At the r2SCANh level, TbSnO<sub>3</sub>Cl [C2/m] (remark: 4f levels left out) shows a calculated band gap of 4.93 eV.

According to r2SCAN, Pt2Te3 [R-3m] has a spin polarisation of the current, negative for the minority spin of 0.00 %, a lowest plasma frequency of any direction of 2.44 eV, a highest plasma frequency of any direction of 4.15 eV, a resistivity times mean free path of 26.3 10⁻¹⁶ Ω m², a resistivity times mean free path, along the best axis of 20.6 10⁻¹⁶ Ω m² and a resistivity times mean free path, along the worst axis of 58.8 10⁻¹⁶ Ω m².